Computed values

amorphous SiO2 with 4.1 OH per nm², band of the C-H stretch of CH2 bonded to C and N (mixed with the antisymmetric C-H stretch of CH2 bonded to two C; the highest in wavenumber of 3 such; 2 modes per cell) at the reacting site after the step O-H* + SiMe3(NC4H8) → O-SiMe2(NC4H8)* + CH4, 1.5 nm² cell; r²SCAN+rVV10 (remark: not checked against measurements; one small patch, and a learned potential made the glass; the product may have lower forms); out-of-plane IR intensity per cell: 2.8 km/mol